Simulation summary

r2SCAN gives hexagonal GaN (P63mc) with Bi substituting for 6.25% of the N atoms (2.7×10²¹ cm⁻³) (periodic dopant array, charge state q = 0, cell fixed to the undoped r2SCAN lattice, local symmetry 3m) (remark: not checked against measurements) an average Bi nearest-neighbor distance of 2.352 Å, a minimum nearest-neighbor bond length d_min of Bi of 2.344 Å, a longest first-neighbour distance around the bismuth atom of 2.377 Å, a Bi offset from the regular lattice position of 0.28 Å and a mean undoped-host bond length at the substitution site of 1.948 Å. DD-PBE0 on HSE06 geometries gives interstitial O neighboring a La atom occupying an Al lattice site in alpha-Al2O3 (charge -1, spin 1/2, about C1 symmetry, nucleus: O with 2 Al at 1.85 Å, 1 O at 1.87 Å and 1 La at 2.44 Å, part of the defect and with the most spin) (remark: this charge is never the stable one) a ¹⁷O hyperfine coupling (Axx + Ayy + Azz)/3 of -72.3 MHz, an electron–nuclear dipolar coupling constant T for ¹⁷O (A∥ = A_iso + 2T) of -90.5 MHz, a quadrupolar coupling constant χ of oxygen-17 of -6.63 MHz and an atomic spin population (Voronoi partitioning) of 0.509 electrons. r²SCAN+rVV10 predicts that the reaction Ge-O-H* + SiMe3(NMe2) → Ge-O-SiMe3* + HNMe2 (next cycle's ligand exchange; following O-H* + GeCl4 → O-GeCl3* + HCl and then O-GeCl3* + H2O → O-GeCl2(OH)* + HCl and then O-GeCl2(OH)* + H2O → O-GeCl(OH)2* + HCl and then O-GeCl(OH)2* + H2O → O-Ge(OH)3* + HCl; the grafted Ge is bonded to one O of the surface) on α-cristobalite SiO2(101) at a hydroxyl coverage of 4.9 nm⁻² (one OH per silanol Si) (simulation box cross-sectional area: 1.63 nm2) has a vacuum-referenced highest occupied level of the reacted slab once any volatile product has desorbed of -7.35 eV, a lowest unoccupied eigenvalue of the final-state slab (E_vac = 0, any gas-phase product removed) of -1.79 eV and a reaction-induced change in the cell's outward surface dipole, with any gaseous byproduct removed, relative to the surface before the step of -0.14 e Å. PBEsol ΔSCF on r²SCAN geometries gives an N atom (bonded to 6 Ti at 2.05 to 2.20 Å; bonded to the added Ti; in the electrode's outer plane) at Ti on Si's site (2.1 Å into the amorphous SiO2 from the electrode's outer plane) in a stack of TiN(001)/a-SiO2/TiN(001) MIM structure with 1.7 added oxygen atoms per nm² (remark: atoms' shifts narrowly missed their lab check; one small model of the interface) a N 1s core-electron binding energy (CEBE) from the Fermi level, with one-line calibration to experiment of 397.58 eV, a N 1s core-level shift relative to the mean binding energy inside the defect-free electrode of 0.14 eV, an initial-state (IS) core-level shift ΔEIS of N 1s, with the mean binding energy inside the electrode of the defect-free system taken as zero of 0.11 eV and a contribution of final-state effects to the nitrogen 1s XPS shift from the mean peak position inside the electrode of the defect-free system of 0.03 eV. harmonic transition-state theory on rev-vdW-DF2 gives the elementary step Al(CH3)2Cl* → Al(CH3)Cl* + CH3* over the Al termination of Al3Ta(110) in the presence of preadsorbed tantalum (17.9 atoms/nm²) (slab area 1.4 × 10⁻¹⁴ cm² per cell) (remark: this method missed its lab check on clean surfaces' barriers; a bond is so stretched that an adsorbate may be little more than its pieces; an adsorbed state may be short-lived; it may split as it lands; no saddle, as the path falls straight to the products; may be too fast, as any rise to the separated fragments isn't counted; further bonds break past the saddle) a log10 of the forward rate coefficient in s⁻¹ at 200 °C of 12.5, a log10 of the forward rate coefficient in s⁻¹ at 300 °C of 12.5 and a log10 of the forward rate coefficient in s⁻¹ at 400 °C of 12.5. r2SCAN gives an extra Mg atom in amorphous SnO2 (charge +2, Fermi level at mid-gap, mean over cells' lowest sites) (remark: not checked against measurements; a learned potential made the glass) a solution energy relative to bulk Mg of -6.44 eV and a solution energy relative to a free Mg atom of -8.15 eV. rev-vdW-DF2 gives the band of the antisymmetric Si-N stretch of NH bonded to two Si (one mode per cell) on amorphous Si3N4 with 4.3 F and 4.3 NH per nm² (computational cell 1.2 nm² in area) (remark: not checked against measurements; one small patch, and a learned potential made the glass) an infrared intensity I⊥ (per cell, field perpendicular to the surface plane) of 0.0 km/mol. PBEsol on HSE06 geometries predicts that a S atom occupying an O lattice site in monoclinic ZrO2 in P21/c (charge -1, spin 1/2, on the O site with 3 Zr at a mean 2.09 Å, about C1 symmetry, nucleus: Zr with 7 O at 2.03 to 2.32 Å, 4.0 Å from the atom with the most spin) (remark: hardly checked against measurements for such a metal; the orbital term is left out, and may be large; the isotropic part lacks core polarization) has a ⁹¹Zr dipolar hyperfine term T (A∥ = a_iso + 2T) of 1.31 MHz. r2SCAN predicts that the Pt vacancy at the Si-terminated Pt2Si(110) surface (I4/mmm structure) (bulk-terminated, minimum-surface-energy termination) (remark: not checked against measurements) has an effective formation energy (stoichiometric bulk reference, 300 °C) of 0.47 eV. r²SCAN+rVV10 predicts that the band of the rock of SiH2 bonded to Cl and Ge (one mode per cell) at the reacting site after the step SiH2Cl2(g) → SiH2Cl* + Cl* (at the two atoms of one dimer (bare Si and bare Ge)) on Si (001) (2×1 phase, H-capped elsewhere) (computational cell 2.4 nm² in area) (remark: not checked against measurements; the product may have lower forms) has an infrared intensity I⊥ (per cell, field perpendicular to the surface plane) of 0.0 km/mol. HSE06 gives a N atom occupying an O lattice site neighboring a Ga atom occupying a Hf lattice site in ordered Hf0.5Zr0.5O2 in Pc (ordered alloy, lowest-energy configuration for each charge state) (remark: not checked against measurements) an E_f(strained) − E_f(unstrained) for q = -2 at EF = E_VBM, hydrostatic ΔV/V0 = -1.5% of 56 meV, an E_f(strained) − E_f(unstrained) for q = -2 at EF = E_VBM, hydrostatic ΔV/V0 = +1.5% of -53 meV, a strain-induced shift in formation energy under -2% in-plane biaxial strain on (001), q = -2, EF = E_VBM of -29 meV, a ΔE^f (q = -2, EF = Ev, σ ∥ [100], ε = -1%) of -41 meV and a ΔE^f (q = -2, EF = Ev, σ ∥ [100], ε = +1%) of 32 meV. ωB97M-V/SMD//B3LYP-D4 with 12 explicit outer waters predicts that aqueous-phase [Ba(C3H2O4)(OH)(H2O)5]− (dodecahedral, singlet, ligand bound by 2 carboxyl O; ligand, in any protonation state: malonate) (remark: a species may have a lower form) has a summed IAO partial charge of the outer waters of -0.39 e. r²SCAN + T-matrix and Boltzmann transport predicts that interstitial Mg in ZnInGaO4 in R3m (orientationally averaged, ordered configuration, +2 charge state, without scattering by free carriers) (remark: this method missed its lab check on dopants that give free carriers; the defect's scattering is probably a little low; the real, disordered material conducts heat much less well) has a defect density threshold for 50% suppression of κph at room temperature of 6.6e+20 cm⁻³. r²SCAN+rVV10 predicts that polar orthorhombic (Pca21) Hf0.5Zr0.5O2 with Y on 9.38% of the cation sites and V on 9.38% of the cation sites (stress-free, one quasi-random Hf13Zr13Y3V3O64 cell, uniform polarization reversal with the polar and spacer layers swapping roles) (remark: the polar phase is strongly distorted) has a mean anion displacement between the two polarization states, relative to the cations of 0.416 Å and a path-averaged dynamical charge of the anion of -1.97 e. r²SCAN ΔSCF on HSE06 geometries predicts that an O atom (bonded to 3 Si at 1.89 to 1.92 Å; 0.3 Å from the defect's centre; 0.9 Å into the 4H-SiC from the interface at the Si face (0001) of 4H-SiC) at a C vacancy (charge +2; 1.3 Å into the 4H-SiC from the interface at the Si face (0001) of 4H-SiC) in a stack of SiO2 on the basal planes of 4H-SiC (remark: atoms' shifts narrowly missed their lab check; one small model of the interface; atoms move off their sites; includes this model's interface dipole) has an O 1s chemical shift from the average binding energy in the bulk-like region of the amorphous SiO2 in the absence of the defect of 1.60 eV. ωB97M-V/SMD//B3LYP-D4 gives Si–Si bond cleavage in the silicon cluster model SiH3-SiH3 by HF2⁻ in aqueous solution (associative pathway, 4 additional explicit waters, etchant concentration 1 mol/L) (remark: this method missed its lab check; no saddle was found, so a constrained structure stands in for it) a TS2 electronic energy referenced to the free reactants (Si-Si bond-breaking step) of 51.6 kJ/mol.